{"formula": "ordered W₀.₅Mo₀.₅S₂", "sg": "#187", "case": "-1% biaxial strain parallel to (0001)", "xc": "PBE+D3(BJ)", "V/N [Å³/atom]": 17.1}